Simulation summary

Calculations on TlLa2AgS4 [Cmcm] with r2SCAN+rVV10 yield a La 4f orbital occupancy per atom of 0.2, a mean energy of the filled lanthanum 4f states measured from the valence band edge of -1.55 eV, a S 3p orbital occupancy per atom of 4.7 and a mean energy of the filled sulfur 3p states measured from the valence band edge of -2.20 eV.
Calculations on FeRu3 [Pmm2] with r²SCAN yield a Fe 3d orbital occupancy per atom of 6.6, a band center ε_3d − E_F of occupied Fe states of -3.14 eV, a Ru 4d orbital occupancy per atom of 7.2 and a band center ε_4d − E_F of occupied Ru states of -3.22 eV.
With r²SCAN, we obtain for CrMnAlC [P-3m1] a Cr 3d orbital occupancy per atom of 5.2, a band center ε_3d − E_F of occupied Cr states of -2.69 eV, a Mn 3d orbital occupancy per atom of 5.7, a band center ε_3d − E_F of occupied Mn states of -2.90 eV, an Al 3p orbital occupancy per atom of 2.3 and a band center ε_3p − E_F of occupied Al states of -3.97 eV.
With r2SCAN+U+rVV10, we obtain for RbNaCoBr4 [P21/m] a Rb 4p orbital occupancy per atom of 6.0, a mean energy of the filled rubidium 4p states measured from the valence band edge of -9.35 eV, a Co 3d orbital occupancy per atom of 7.3, a mean energy of the filled cobalt 3d states measured from the valence band edge of -3.00 eV, a Br 4p orbital occupancy per atom of 5.6 and a mean energy of the filled bromine 4p states measured from the valence band edge of -1.34 eV.
Calculations on Y2TiIr2 [C2/c] with r²SCAN yield an Y 4d orbital occupancy per atom of 2.0, a band center ε_4d − E_F of occupied Y states of -2.45 eV, a Ti 3d orbital occupancy per atom of 2.8, a band center ε_3d − E_F of occupied Ti states of -2.17 eV, an Ir 5d orbital occupancy per atom of 8.0 and a band center ε_5d − E_F of occupied Ir states of -3.11 eV.
Calculations on Mn3Co2 [R-3m] with r²SCAN yield a Mn 3d orbital occupancy per atom of 5.7, a band center ε_3d − E_F of occupied Mn states of -2.92 eV, a Co 3d orbital occupancy per atom of 7.8 and a band center ε_3d − E_F of occupied Co states of -2.28 eV.
Calculations on AgCoPO4 [I-4] with r2SCAN+U yield an O 2p orbital occupancy per atom of 5.1 and a mean energy of the filled oxygen 2p states measured from the valence band edge of -4.20 eV.
Calculations on CsMg4SbAs2 [P4/mmm] with r2SCAN+rVV10 yield a Cs 5p orbital occupancy per atom of 6.0, a mean energy of the filled cesium 5p states measured from the valence band edge of -8.59 eV, a Sb 5s orbital occupancy per atom of 1.8, a mean energy of the filled antimony 5s states measured from the valence band edge of -9.17 eV, a Sb 5p orbital occupancy per atom of 5.0 and a mean energy of the filled antimony 5p states measured from the valence band edge of -2.32 eV.
Calculations on Ca3TaAs3O [Pnma] with r²SCAN yield a Ta 5d orbital occupancy per atom of 3.5, a mean energy of the filled tantalum 5d states measured from the valence band edge of -2.76 eV, an As 4s orbital occupancy per atom of 1.7, a mean energy of the filled arsenic 4s states measured from the valence band edge of -9.66 eV, an As 4p orbital occupancy per atom of 4.5 and a mean energy of the filled arsenic 4p states measured from the valence band edge of -1.48 eV.
Calculations on RhZn2 [Cmcm] with r²SCAN yield a Rh 4d orbital occupancy per atom of 8.8, a band center ε_4d − E_F of occupied Rh states of -2.22 eV, a Zn 3d orbital occupancy per atom of 10 and a band center ε_3d − E_F of occupied Zn states of -7.28 eV.
Calculations on Sc5RuAl2 [Pbam] with r²SCAN yield a Sc 3d orbital occupancy per atom of 1.8, a band center ε_3d − E_F of occupied Sc states of -1.54 eV, a Ru 4d orbital occupancy per atom of 7.5, a band center ε_4d − E_F of occupied Ru states of -2.20 eV, an Al 3p orbital occupancy per atom of 2.6 and a band center ε_3p − E_F of occupied Al states of -2.04 eV.
With r²SCAN, we obtain for Y4IrInGe4 [C2/m] an Y 4d orbital occupancy per atom of 2.1, a band center ε_4d − E_F of occupied Y states of -2.53 eV, an Ir 5d orbital occupancy per atom of 8.1, a band center ε_5d − E_F of occupied Ir states of -3.13 eV, an In 5s orbital occupancy per atom of 1.1 and a band center ε_5s − E_F of occupied In states of -6.17 eV.
Calculations on AgCo(SO4)2 [C2/m] with r2SCAN+U yield an Ag 4d orbital occupancy per atom of 9.5, a band center ε_4d − E_F of occupied Ag states of -2.73 eV, a Co 3d orbital occupancy per atom of 7.1, a band center ε_3d − E_F of occupied Co states of -2.69 eV, a S 3p orbital occupancy per atom of 1.2 and a band center ε_3p − E_F of occupied S states of -7.02 eV.
Calculations on C6H7N3O2 [P21/c] with r2SCAN+rVV10 yield a C 2p orbital occupancy per atom of 2.7, a mean energy of the filled carbon 2p states measured from the valence band edge of -5.26 eV, a H 1s orbital occupancy per atom of 0.6, a mean energy of the filled hydrogen 1s states measured from the valence band edge of -6.94 eV, an O 2p orbital occupancy per atom of 4.4 and a mean energy of the filled oxygen 2p states measured from the valence band edge of -3.86 eV.
Calculations on disodium manganese diphosphate [P1] with r2SCAN+U yield a Mn 3d orbital occupancy per atom of 5.2, a mean energy of the filled manganese 3d states measured from the valence band edge of -2.12 eV, a P 3p orbital occupancy per atom of 1.1, a mean energy of the filled phosphorus 3p states measured from the valence band edge of -6.47 eV, an O 2p orbital occupancy per atom of 5.1 and a mean energy of the filled oxygen 2p states measured from the valence band edge of -4.19 eV.
With r²SCAN, we obtain for VRhPdCu [P4mm] a V 3d orbital occupancy per atom of 3.7, a band center ε_3d − E_F of occupied V states of -2.52 eV, a Rh 4d orbital occupancy per atom of 8.3, a band center ε_4d − E_F of occupied Rh states of -3.26 eV, a Pd 4d orbital occupancy per atom of 9.3 and a band center ε_4d − E_F of occupied Pd states of -3.57 eV.
Calculations on TiRhCuZn [I-4m2] with r²SCAN yield a Ti 3d orbital occupancy per atom of 3.0, a band center ε_3d − E_F of occupied Ti states of -2.41 eV, a Rh 4d orbital occupancy per atom of 8.5, a band center ε_4d − E_F of occupied Rh states of -3.16 eV, a Cu 3d orbital occupancy per atom of 9.7 and a band center ε_3d − E_F of occupied Cu states of -3.82 eV.
Calculations on C8H6BrN3S [P21/c] with r2SCAN+rVV10 yield a S 3p orbital occupancy per atom of 3.9, a mean energy of the filled sulfur 3p states measured from the valence band edge of -3.96 eV, a Br 4p orbital occupancy per atom of 5.0 and a mean energy of the filled bromine 4p states measured from the valence band edge of -3.08 eV.
With r2SCAN+rVV10, we obtain for AcHIBr [R3m] an Ac 6d orbital occupancy per atom of 1.8, an Ac 5f orbital occupancy per atom of 0.4, a mean energy of the filled actinium 5f states measured from the valence band edge of -1.17 eV, a H 1s orbital occupancy per atom of 1.1, a mean energy of the filled hydrogen 1s states measured from the valence band edge of -1.13 eV and an I 5p orbital occupancy per atom of 5.2.
Calculations on Au3Ga2Bi2 [C2/m] with r²SCAN yield an Au 5d orbital occupancy per atom of 9.6, a band center ε_5d − E_F of occupied Au states of -5.16 eV, a Ga 4s orbital occupancy per atom of 1.4, a band center ε_4s − E_F of occupied Ga states of -6.45 eV, a Ga 4p orbital occupancy per atom of 2.1 and a band center ε_4p − E_F of occupied Ga states of -3.94 eV.
With r2SCAN+rVV10, we obtain for C13H9N7O8S2Zn [C2/c] a Zn 3d orbital occupancy per atom of 10, a mean energy of the filled zinc 3d states measured from the valence band edge of -4.81 eV, a C 2p orbital occupancy per atom of 2.5, a mean energy of the filled carbon 2p states measured from the valence band edge of -5.31 eV, an O 2p orbital occupancy per atom of 4.5 and a mean energy of the filled oxygen 2p states measured from the valence band edge of -3.54 eV.
With r²SCAN, we obtain for Cs2W3O9(TeO3) [P63] a Te 5p orbital occupancy per atom of 1.9, a mean energy of the filled tellurium 5p states measured from the valence band edge of -3.56 eV, an O 2p orbital occupancy per atom of 4.9 and a mean energy of the filled oxygen 2p states measured from the valence band edge of -2.41 eV.
Calculations on C4H4CoN2O6V2 [C2/c] with r2SCAN+rVV10 yield an O 2p orbital occupancy per atom of 4.8, a mean energy of the filled oxygen 2p states measured from the valence band edge of -3.94 eV, a N 2p orbital occupancy per atom of 3.2, a mean energy of the filled nitrogen 2p states measured from the valence band edge of -5.17 eV, a H 1s orbital occupancy per atom of 0.6 and a mean energy of the filled hydrogen 1s states measured from the valence band edge of -6.90 eV.
With r²SCAN, we obtain for TaNb6Zn [Amm2] a Ta 5d orbital occupancy per atom of 4.0, a band center ε_5d − E_F of occupied Ta states of -1.88 eV, a Nb 4d orbital occupancy per atom of 4.3, a band center ε_4d − E_F of occupied Nb states of -1.84 eV, a Zn 3d orbital occupancy per atom of 9.9 and a band center ε_3d − E_F of occupied Zn states of -7.16 eV.
Calculations on tricalcium orthophosphate [Amm2] with r²SCAN yield a P 3p orbital occupancy per atom of 1.1, a mean energy of the filled phosphorus 3p states measured from the valence band edge of -5.02 eV, an O 2p orbital occupancy per atom of 5.2 and a mean energy of the filled oxygen 2p states measured from the valence band edge of -2.78 eV.
With r²SCAN, we obtain for Pd3Sb2S2 [I213] a S 3p orbital occupancy per atom of 4.5 and a band center ε_3p − E_F of occupied S states of -3.91 eV.
Calculations on Rh4Sb [I4/m] with r²SCAN yield a Rh 4d orbital occupancy per atom of 8.3, a band center ε_4d − E_F of occupied Rh states of -2.87 eV, a Sb 5s orbital occupancy per atom of 1.4, a band center ε_5s − E_F of occupied Sb states of -11.18 eV, a Sb 5p orbital occupancy per atom of 3.1 and a band center ε_5p − E_F of occupied Sb states of -5.26 eV.
Calculations on Ca2ScZrSb4 [P2/m] with r2SCAN+rVV10 yield a Sb 5p orbital occupancy per atom of 4.2 and a band center ε_5p − E_F of occupied Sb states of -1.78 eV.
With r²SCAN, we obtain for Y12MgNi6 [Im-3] an Y 4d orbital occupancy per atom of 2.1, a band center ε_4d − E_F of occupied Y states of -1.44 eV, a Ni 3d orbital occupancy per atom of 8.9 and a band center ε_3d − E_F of occupied Ni states of -2.03 eV.
Calculations on Hf3Ni4Bi2Sb2 [I-42m] with r²SCAN yield a Hf 5d orbital occupancy per atom of 3.1, a mean energy of the filled hafnium 5d states measured from the valence band edge of -2.56 eV, a Ni 3d orbital occupancy per atom of 8.9, a mean energy of the filled nickel 3d states measured from the valence band edge of -2.13 eV, a Bi 6s orbital occupancy per atom of 1.6 and a mean energy of the filled bismuth 6s states measured from the valence band edge of -11.36 eV.
Calculations on Ti8GeBi2 [C2/m] with r²SCAN yield a Ti 3d orbital occupancy per atom of 3.0, a band center ε_3d − E_F of occupied Ti states of -1.42 eV, a Ge 4s orbital occupancy per atom of 1.4, a band center ε_4s − E_F of occupied Ge states of -9.17 eV, a Ge 4p orbital occupancy per atom of 3.3 and a band center ε_4p − E_F of occupied Ge states of -3.06 eV.
With r2SCAN+rVV10, we obtain for KC6OF5·2H2O [C2/c] a K 3p orbital occupancy per atom of 6.0, a mean energy of the filled potassium 3p states measured from the valence band edge of -12.29 eV, a H 1s orbital occupancy per atom of 0.4, a mean energy of the filled hydrogen 1s states measured from the valence band edge of -7.62 eV, a C 2p orbital occupancy per atom of 2.3 and a mean energy of the filled carbon 2p states measured from the valence band edge of -6.45 eV.